Simulation summary

* amorphous InGaZnO4, In atom (neighbours O at 2.09, 2.10, 2.12, 2.13 and 2.22 Å; nearest metal Zn at 2.91 Å; 5.07 Å from the defect) at an O vacancy holding one H (charge 0; as H on metal; the missing O was bonded to 1 Ga and 2 Zn; nearest metals Ga at 1.9 Å, Zn at 1.9 Å, Zn at 2.2 Å, Zn at 3.4 Å and Ga at 3.8 Å): LAK on r2SCAN geometries (remark: not checked against measurements; a learned potential made the glass; it may ionize in a larger cell; the isotropic part lacks core polarization; this form is never the stable one in HSE06) A_iso(¹¹⁵In) 184 MHz, A_min(¹¹⁵In) (hyperfine principal value of smallest magnitude) 181 MHz, ¹¹⁵In hyperfine coupling tensor principal component (intermediate in magnitude) 181 MHz, ¹¹⁵In HFCC (largest-magnitude principal component) 191 MHz
* amorphous In-Ga-Zn oxide (In:Ga:Zn = 1:3:6), In atom (neighbours O at 2.10, 2.10, 2.11, 2.28 and 2.32 Å; nearest metal Zn at 3.11 Å; 4.26 Å from the defect) at an O vacancy holding one H (charge 0; as H on metal; the missing O was bonded to 1 In, 2 Ga and 1 Zn; nearest metals Zn at 1.7 Å, Ga at 1.9 Å, Ga at 2.3 Å, In at 2.7 Å and Ga at 3.2 Å): r²SCAN (remark: not checked against measurements; a learned potential made the glass; it may ionize in a larger cell; this method's Ga and In couplings were 30 to 70% too small in two measured radicals; the isotropic part lacks core polarization; this form is never the stable one in HSE06) A_iso(¹¹⁵In) 338 MHz, A_min(¹¹⁵In) (hyperfine principal value of smallest magnitude) 335 MHz, ¹¹⁵In hyperfine coupling tensor principal component (intermediate in magnitude) 335 MHz, ¹¹⁵In HFCC (largest-magnitude principal component) 345 MHz
* amorphous In-Ga-O with In:Ga = 1:2, In atom (neighbours O at 2.12, 2.13, 2.17, 2.19 and 2.22 Å; H at 2.05 Å; nearest metal In at 2.97 Å; 2.05 Å from the defect) at an O vacancy holding one H (charge 0; as H on metal; the missing O was bonded to 2 In and 2 Ga; nearest metals Ga at 1.8 Å, In at 2.0 Å, In at 2.3 Å, Ga at 2.5 Å and Ga at 3.7 Å): r²SCAN (remark: not checked against measurements; a learned potential made the glass; it may ionize in a larger cell; this method's Ga and In couplings were 30 to 70% too small in two measured radicals; the isotropic part lacks core polarization; this form is never the stable one in HSE06) A_iso(¹¹⁵In) 115 MHz, A_min(¹¹⁵In) (hyperfine principal value of smallest magnitude) 109 MHz, ¹¹⁵In hyperfine coupling tensor principal component (intermediate in magnitude) 110 MHz, ¹¹⁵In HFCC (largest-magnitude principal component) 128 MHz
* amorphous In-Ga-Zn oxide (In:Ga:Zn = 5:1:3), In atom (neighbours O at 2.12, 2.18, 2.19, 2.22, 2.29 and 2.54 Å; nearest metal Zn at 3.01 Å; 6.35 Å from the defect) at an O vacancy holding one H (charge 0; as H on metal; the missing O was bonded to 1 Ga and 2 Zn; nearest metals Zn at 1.6 Å, Zn at 2.0 Å, Ga at 2.3 Å, In at 3.1 Å and Ga at 3.4 Å): HSE06 on r2SCAN geometries (remark: not checked against measurements; a learned potential made the glass; it may ionize in a larger cell; this method's Ga and In couplings were 30 to 70% too small in two measured radicals; the isotropic part lacks core polarization; this form is never the stable one in HSE06) A_iso(¹¹⁵In) 92.0 MHz, A_min(¹¹⁵In) (hyperfine principal value of smallest magnitude) 89.0 MHz, ¹¹⁵In hyperfine coupling tensor principal component (intermediate in magnitude) 90.0 MHz, ¹¹⁵In HFCC (largest-magnitude principal component) 96.0 MHz
* amorphous InGaZnO_x (In/Ga/Zn molar ratio 2/1/3), In atom (neighbours O at 2.10, 2.12, 2.19, 2.22, 2.22 and 2.29 Å; nearest metal Zn at 2.97 Å; 5.39 Å from the defect) at an O vacancy holding one H (charge 0; as H on metal; the missing O was bonded to 1 In and 2 Zn; nearest metals Zn at 1.9 Å, In at 2.2 Å, Zn at 2.2 Å, In at 2.8 Å and Zn at 3.1 Å): HSE06 on r2SCAN geometries (remark: not checked against measurements; a learned potential made the glass; it may ionize in a larger cell; this method's Ga and In couplings were 30 to 70% too small in two measured radicals; the isotropic part lacks core polarization; this form is never the stable one in HSE06) A_iso(¹¹⁵In) 74.5 MHz, A_min(¹¹⁵In) (hyperfine principal value of smallest magnitude) 71.7 MHz, ¹¹⁵In hyperfine coupling tensor principal component (intermediate in magnitude) 72.0 MHz, ¹¹⁵In HFCC (largest-magnitude principal component) 79.8 MHz
* amorphous InGaZnO_x (In/Ga/Zn molar ratio 3/1/1), In atom (neighbours O at 2.10, 2.10, 2.12, 2.22 and 2.26 Å; nearest metal Zn at 3.04 Å; 5.07 Å from the defect) at an O vacancy with one H 2.9 Å away (charge 0; as H on metal; the missing O was bonded to 2 In, 1 Ga and 1 Zn; the metals nearest to the vacant site are Ga at 1.6 Å, In at 2.2 Å, In at 2.3 Å, Zn at 2.4 Å and Ga at 3.2 Å): LAK on r2SCAN geometries (remark: not checked against measurements; a learned potential made the glass; the structure isn't a minimum in HSE06; it may ionize in a larger cell; the isotropic part lacks core polarization; this form is never the stable one in HSE06) A_iso(¹¹⁵In) 38.5 MHz, A_min(¹¹⁵In) (hyperfine principal value of smallest magnitude) 37.9 MHz, ¹¹⁵In hyperfine coupling tensor principal component (intermediate in magnitude) 37.9 MHz, ¹¹⁵In HFCC (largest-magnitude principal component) 39.6 MHz
* amorphous In-Ga-Zn oxide (In:Ga:Zn = 1:1:2), In atom (neighbours O at 2.03, 2.10, 2.11 and 2.17 Å; nearest metal Ga at 2.65 Å; 2.31 Å from the defect) at an O vacancy holding one H (charge 0; as H on metal; the missing O was bonded to 1 In and 2 Zn; nearest metals Zn at 1.7 Å, Zn at 2.0 Å, In at 2.3 Å, Zn at 3.0 Å and Zn at 3.1 Å): HSE06 on r2SCAN geometries (remark: not checked against measurements; a learned potential made the glass; this method's Ga and In couplings were 30 to 70% too small in two measured radicals; the isotropic part lacks core polarization; this form is never the stable one in HSE06) A_iso(¹¹⁵In) 1668 MHz, A_min(¹¹⁵In) (hyperfine principal value of smallest magnitude) 1583 MHz, ¹¹⁵In hyperfine coupling tensor principal component (intermediate in magnitude) 1591 MHz, ¹¹⁵In HFCC (largest-magnitude principal component) 1829 MHz
* amorphous InGaZnO_x (In/Ga/Zn molar ratio 1/4/1), In atom (neighbours O at 2.12, 2.12, 2.50, 2.58 and 2.65 Å; H at 2.02 Å; nearest metal Ga at 3.03 Å; 1.86 Å from the defect) with the most spin in its sphere at an O vacancy holding one H (charge 0; as H on metal; the missing O was bonded to 1 In, 1 Ga and 1 Zn; nearest metals In at 1.9 Å, Ga at 1.9 Å, Zn at 2.3 Å, Ga at 3.5 Å and Ga at 3.7 Å): r²SCAN (remark: not checked against measurements; a learned potential made the glass; it may ionize in a larger cell; this method's Ga and In couplings were 30 to 70% too small in two measured radicals; the isotropic part lacks core polarization; this form is never the stable one in HSE06) A_iso(¹¹⁵In) 5587 MHz, A_min(¹¹⁵In) (hyperfine principal value of smallest magnitude) 5555 MHz, ¹¹⁵In hyperfine coupling tensor principal component (intermediate in magnitude) 5557 MHz, ¹¹⁵In HFCC (largest-magnitude principal component) 5649 MHz
* amorphous InGaZnO_x (In/Ga/Zn molar ratio 5/1/6), In atom (neighbours O at 2.11, 2.12, 2.13, 2.15 and 2.25 Å; nearest metal Zn at 2.99 Å; 2.02 Å from the defect) at an O vacancy with one H 2.4 Å away (charge 0; as H on metal; the missing O was bonded to 2 In and 2 Zn; the metals nearest to the vacant site are In at 1.8 Å, In at 2.0 Å, In at 2.5 Å, Zn at 2.5 Å and Zn at 2.8 Å): r²SCAN (remark: not checked against measurements; a learned potential made the glass; it may ionize in a larger cell; this method's Ga and In couplings were 30 to 70% too small in two measured radicals; the isotropic part lacks core polarization; this form is never the stable one in HSE06) A_iso(¹¹⁵In) 790 MHz, A_min(¹¹⁵In) (hyperfine principal value of smallest magnitude) 750 MHz, ¹¹⁵In hyperfine coupling tensor principal component (intermediate in magnitude) 753 MHz, ¹¹⁵In HFCC (largest-magnitude principal component) 866 MHz